At the r2SCAN level, cubic thorium protactinium oxide Th3PaO8 in Pm-3m shows a theoretical density of 10.10 g/cm^3, a signed distance to the hull of all other phases (positive above) of 10 meV/atom and a cohesive energy of 8.00 eV per atom.
At the r2SCAN+rVV10 level, tetragonal rubidium palladium chloride Rb5Pd2Cl9 in I4/mmm shows a theoretical density of 3.42 g/cm^3, a signed distance to the hull of all other phases (positive above) of 12 meV/atom and a cohesive energy of 3.29 eV per atom.
At the r2SCAN+rVV10 level, trigonal manganese bismuth antimonide Mn2BiSb in P-3m1 shows a theoretical density of 8.18 g/cm^3, a signed distance to the hull of all other phases (positive above) of 5 meV/atom, a cohesive energy of 3.21 eV per atom and a Fermi-level density of states of 0.40 per eV per atom.
According to r2SCAN, half-Heusler UNiSn has a theoretical density of 10.50 g/cm^3, a signed distance to the hull of all other phases (positive above) of -22 meV/atom, a cohesive energy of 4.83 eV per atom and a Fermi-level density of states of 0.17 per eV per atom.
According to r2SCAN+rVV10, tetragonal vanadium iron beryllium phosphide V2FeBeP2 in P-4m2 has a theoretical density of 5.80 g/cm^3, a signed distance to the hull of all other phases (positive above) of 34 meV/atom, a cohesive energy of 4.97 eV per atom and a Fermi-level density of states of 0.40 per eV per atom.
At the r2SCAN level, rhombohedral aluminum chromium oxide Al3CrO6 in R3 shows a theoretical density of 4.32 g/cm^3, a signed distance to the hull of all other phases (positive above) of 20 meV/atom and a cohesive energy of 6.20 eV per atom.
According to r2SCAN, orthorhombic sodium tungsten nitride Na3WN3 in Cmc21 has a theoretical density of 4.55 g/cm^3 and a cohesive energy of 4.26 eV per atom.
According to r2SCAN+rVV10, tetragonal lithium copper sulfide LiCuS in P4/nmm has a theoretical density of 4.13 g/cm^3 and a cohesive energy of 3.78 eV per atom.
At the r2SCAN level, cubic silver bismuth telluride AgBiTe2 in Fd-3m shows a theoretical density of 8.00 g/cm^3, a signed distance to the hull of all other phases (positive above) of 24 meV/atom and a cohesive energy of 2.60 eV per atom. When AgBiTe2 (room-temperature phase, hexagonal) is measured, the density is 8.3 g/cm³ (298 K, not thermodynamically stable, X-ray).
According to r2SCAN+U, Tl3FeF6 in Fm-3m has a theoretical density of 7.01 g/cm^3 and a signed distance to the hull of all other phases (positive above) of 33 meV/atom.
According to r2SCAN+rVV10, Ag5SbS4 in Cmc21 has a theoretical density of 6.38 g/cm^3, a signed distance to the hull of all other phases (positive above) of 6 meV/atom and a cohesive energy of 3.27 eV per atom. As measured, it has a density of 6.2 g/cm³ (stephanite).
According to r2SCAN, orthorhombic yttrium gold germanide Y3Au4Ge4 in Immm has a theoretical density of 9.81 g/cm^3, a signed distance to the hull of all other phases (positive above) of 48 meV/atom, a cohesive energy of 4.50 eV per atom and a Fermi-level density of states of 0.32 per eV per atom.
At the rev-vdW-DF2 level, hexagonal GeCl2 in P62 shows a theoretical density of 2.64 g/cm^3.
According to r2SCAN, hexagonal intermetallic Na2MgHg3Tl3 in P63/mcm (no spin) has a theoretical density of 9.20 g/cm^3, a cohesive energy of 1.40 eV per atom and a Fermi-level density of states of 0.355 per eV per atom.
According to r2SCAN+U, KMnCl4 in R-3 has a theoretical density of 2.39 g/cm^3 and a signed distance to the hull of all other phases (positive above) of 32 meV/atom.
According to r2SCAN+rVV10, Sr2NI in R-3m (no spin) has a theoretical density of 4.94 g/cm^3 and a cohesive energy of 3.88 eV per atom.
At the PBE level, tetragonal barium hafnium sulfide Ba3HfS5 in I4/mcm shows a theoretical density of 4.74 g/cm^3, a signed distance to the hull of all other phases (positive above) of 59 meV/atom and a cohesive energy of 4.97 eV per atom.
According to r2SCAN+U, trigonal sodium thallium chromium chloride NaTl2CrCl6 in P-3m1 has a theoretical density of 4.08 g/cm^3.
At the r2SCAN level, rhombohedral potassium ruthenium oxide KRuO3 in R-3 shows a theoretical density of 4.29 g/cm^3, a signed distance to the hull of all other phases (positive above) of 13 meV/atom and a cohesive energy of 4.53 eV per atom.
According to r2SCAN+rVV10, BPS4 in I-4 has a theoretical density of 2.52 g/cm^3, a signed distance to the hull of all other phases (positive above) of -28 meV/atom and a cohesive energy of 4.05 eV per atom. In experiments on BPS4 (α, orthorhombic, I222), the density is 2.12 g/cm³ (calculated from measured lattice parameters, X-ray).
At the PBE level, orthorhombic ordered Cs0.75Na0.25Sn in Cmcm shows a theoretical density of 4.16 g/cm^3, a signed distance to the hull of all other phases (positive above) of -12 meV/atom and a cohesive energy of 2.30 eV per atom.
At the PBE level, orthorhombic intermetallic Ti3Ta2Al15 in Fmmm shows a theoretical density of 4.74 g/cm^3, a signed distance to the hull of all other phases (positive above) of -4 meV/atom, a cohesive energy of 4.55 eV per atom and a Fermi-level density of states of 0.33 per eV per atom.
At the PBE level, FeTiTaO6 in P-421m shows a theoretical density of 6.34 g/cm^3 and a cohesive energy of 6.56 eV per atom.
According to HSE06, rhombohedral barium platinum carbide Ba3PtC2 in R-3 has a theoretical density of 4.90 g/cm^3 and a signed distance to the hull of all other phases (positive above) of 212 meV/atom.